{"formula": "Nb₂O₂(Se₂O₅)(SeO₃)₂", "sg": "Pc, no. 7", "xc": "r2SCAN", "remark": "signs depend on the cell's orientation", "Pockels coefficient r21 [pm/V]": 1.62, "Pockels coefficient r42 [pm/V]": 1.62, "Pockels coefficient r33 [pm/V]": 1.50, "Pockels coefficient r23 [pm/V]": 0.89, "Pockels coefficient r62 [pm/V]": -0.69, "Pockels coefficient r53 [pm/V]": -0.54}
{"formula": "La3YSc4O12", "sg": "Pm", "xc": "r2SCAN", "remark": "signs depend on the cell's orientation", "Pockels coefficient r21 [pm/V]": -0.10, "Pockels coefficient r31 [pm/V]": -0.07, "Pockels coefficient r53 [pm/V]": 0.06, "Pockels coefficient r51 [pm/V]": 0.03}
{"formula": "GaAl₂As₃", "sg": "Cc, no. 9", "xc": "r2SCAN", "remark": "signs depend on the cell's orientation", "Pockels coefficient r33 [pm/V]": 1.73, "Pockels coefficient r21 [pm/V]": 1.17, "Pockels coefficient r62 [pm/V]": 1.17, "Pockels coefficient r11 [pm/V]": -1.16, "Pockels coefficient r42 [pm/V]": -0.82, "Pockels coefficient r51 [pm/V]": -0.82}
{"formula": "GaVO4", "sg": "I-4", "xc": "r2SCAN", "remark": "signs depend on the cell's orientation", "Pockels coefficient r13 [pm/V]": -1.42, "Pockels coefficient r41 [pm/V]": -1.39, "Pockels coefficient r63 [pm/V]": -1.10, "Pockels coefficient r51 [pm/V]": -0.54}
{"formula": "ZnGa2TeSe3", "sg": "P1", "xc": "r2SCAN and r2SCAN+rVV10", "remark": "signs depend on the cell's orientation", "Pockels coefficient r21 [pm/V]": -0.13, "Pockels coefficient r13 [pm/V]": -0.10, "Pockels coefficient r62 [pm/V]": -0.05, "Pockels coefficient r12 [pm/V]": -0.02, "Pockels coefficient r61 [pm/V]": 0.00, "Pockels coefficient r22 [pm/V]": 0.00}
{"formula": "LuY7O12", "sg": "I212121", "xc": "r2SCAN", "remark": "signs depend on the cell's orientation", "Pockels coefficient r52 [pm/V]": -0.15, "Pockels coefficient r63 [pm/V]": -0.09, "Pockels coefficient r41 [pm/V]": -0.07}
{"formula": "PZT 60/40 (Pb₅Zr₃Ti₂O₁₅)", "sg": "Cm, no. 8", "xc": "r2SCAN", "remark": "signs depend on the cell's orientation", "Pockels coefficient r33 [pm/V]": 13.3, "Pockels coefficient r62 [pm/V]": -10.7, "Pockels coefficient r51 [pm/V]": 10.7, "Pockels coefficient r42 [pm/V]": 10.6, "Pockels coefficient r21 [pm/V]": -7.32, "Pockels coefficient r13 [pm/V]": 6.23}
{"formula": "ZnTiAs₂O₆", "sg": "Cm, no. 8", "xc": "r2SCAN", "remark": "signs depend on the cell's orientation", "Pockels coefficient r33 [pm/V]": -7.62, "Pockels coefficient r11 [pm/V]": 4.17, "Pockels coefficient r62 [pm/V]": -2.17, "Pockels coefficient r21 [pm/V]": -1.01, "Pockels coefficient r51 [pm/V]": -0.98, "Pockels coefficient r13 [pm/V]": 0.29}
{"formula": "LiAlAs2O7", "sg": "C2", "xc": "r2SCAN", "remark": "signs depend on the cell's orientation", "Pockels coefficient r52 [pm/V]": 0.09, "Pockels coefficient r22 [pm/V]": -0.04}
{"formula": "W3MoSe2S6", "sg": "P-6m2", "xc": "r2SCAN and r2SCAN+rVV10", "remark": "signs depend on the cell's orientation", "Pockels coefficient r22 [pm/V]": -0.17}
{"formula": "Mg₂ZrSnO₆", "sg": "R3, no. 146", "xc": "r2SCAN", "remark": "signs depend on the cell's orientation", "Pockels coefficient r33 [pm/V]": 3.83, "Pockels coefficient r13 [pm/V]": -2.05, "Pockels coefficient r22 [pm/V]": -1.11, "Pockels coefficient r11 [pm/V]": 0.56, "Pockels coefficient r41 [pm/V]": 0.38, "Pockels coefficient r51 [pm/V]": 0.18}
{"formula": "CaYAl3O7", "sg": "P21", "xc": "r2SCAN", "remark": "signs depend on the cell's orientation", "Pockels coefficient r12 [pm/V]": -0.06, "Pockels coefficient r61 [pm/V]": 0.03}
{"formula": "Sr₂Al₂SiO₇", "sg": "P2₁, no. 4", "xc": "r2SCAN", "remark": "signs depend on the cell's orientation", "Pockels coefficient r63 [pm/V]": -0.10, "Pockels coefficient r61 [pm/V]": 0.09}
{"formula": "Ag₂AlAsS₄", "sg": "P1, no. 1", "xc": "r2SCAN", "remark": "signs depend on the cell's orientation", "Pockels coefficient r22 [pm/V]": 9.21, "Pockels coefficient r52 [pm/V]": -5.63, "Pockels coefficient r63 [pm/V]": -5.61, "Pockels coefficient r41 [pm/V]": -4.42, "Pockels coefficient r62 [pm/V]": 4.39, "Pockels coefficient r23 [pm/V]": -4.16}
{"formula": "YCuS₂", "sg": "P2₁2₁2₁, no. 19", "xc": "r2SCAN", "remark": "signs depend on the cell's orientation", "Pockels coefficient r63 [pm/V]": 2.07, "Pockels coefficient r52 [pm/V]": 1.65, "Pockels coefficient r41 [pm/V]": 0.69}
{"formula": "Au₃InTiTe₄", "sg": "P4̄3m, no. 215", "xc": "r2SCAN and r2SCAN+rVV10", "remark": "signs depend on the cell's orientation", "Pockels coefficient r41 [pm/V]": 0.93}
{"formula": "Y₂Ag₂Se₃S", "sg": "Cm, no. 8", "xc": "r2SCAN", "remark": "signs depend on the cell's orientation", "Pockels coefficient r33 [pm/V]": -1.80, "Pockels coefficient r11 [pm/V]": 1.13, "Pockels coefficient r42 [pm/V]": -0.55, "Pockels coefficient r53 [pm/V]": -0.51, "Pockels coefficient r23 [pm/V]": -0.50, "Pockels coefficient r31 [pm/V]": -0.18}
{"formula": "Sr₄GeTe₅", "sg": "I4, no. 79", "xc": "r2SCAN and r2SCAN+rVV10", "remark": "signs depend on the cell's orientation", "Pockels coefficient r51 [pm/V]": -11.4, "Pockels coefficient r33 [pm/V]": -6.22, "Pockels coefficient r13 [pm/V]": -1.44, "Pockels coefficient r41 [pm/V]": 1.13}
{"formula": "In4Sn3O12", "sg": "P1", "xc": "r2SCAN", "remark": "signs depend on the cell's orientation", "Pockels coefficient r11 [pm/V]": 0.42, "Pockels coefficient r21 [pm/V]": 0.24, "Pockels coefficient r42 [pm/V]": -0.24, "Pockels coefficient r12 [pm/V]": 0.22, "Pockels coefficient r61 [pm/V]": -0.22, "Pockels coefficient r62 [pm/V]": 0.18}
{"formula": "hexagonal BaBr2", "sg": "P-62m", "xc": "r2SCAN and r2SCAN+rVV10", "remark": "signs depend on the cell's orientation", "Pockels coefficient r11 [pm/V]": 0.41}
{"formula": "VIrGe", "sg": "F4̄3m, no. 216", "xc": "r2SCAN", "remark": "signs depend on the cell's orientation", "Pockels coefficient r41 [pm/V]": -1.34}
{"formula": "gallium orthotantalate (GaTaO₄)", "sg": "Pnc2, no. 30", "xc": "r2SCAN", "remark": "signs depend on the cell's orientation", "Pockels coefficient r33 [pm/V]": 5.19, "Pockels coefficient r51 [pm/V]": 2.06, "Pockels coefficient r42 [pm/V]": 1.89, "Pockels coefficient r13 [pm/V]": 1.89, "Pockels coefficient r23 [pm/V]": 1.12}
{"formula": "Ag₅BiF₈", "sg": "I4̄m2, no. 119", "xc": "r2SCAN", "remark": "signs depend on the cell's orientation", "Pockels coefficient r51 [pm/V]": 0.56, "Pockels coefficient r13 [pm/V]": -0.13}
{"formula": "SrIn(BF₄)F₂", "sg": "P1, no. 1", "xc": "r2SCAN and r2SCAN+rVV10", "remark": "signs depend on the cell's orientation", "Pockels coefficient r11 [pm/V]": -4.09, "Pockels coefficient r12 [pm/V]": -1.90, "Pockels coefficient r61 [pm/V]": 1.66, "Pockels coefficient r23 [pm/V]": -1.39, "Pockels coefficient r31 [pm/V]": -0.97, "Pockels coefficient r13 [pm/V]": -0.95}